* α-Al2O3 in R-3c, C on O's site next to interstitial H, charge -1: r2SCAN meta-GGA Bader charge of Al (one atom 1.8 Å from the defect's centre) 2.48 e, Bader charge of Al (one atom 1.9 Å from the defect's centre) 2.48 e, Bader charge of Al (one atom 2.0 Å from the defect's centre) 2.46 e, Bader charge of Al (one atom 2.3 Å from the defect's centre) 2.49 e, Bader charge of O (one atom 2.3 Å from the defect's centre) -1.68 e, Bader charge of O (mean over 2 atoms 2.5 Å from the defect's centre) -1.68 e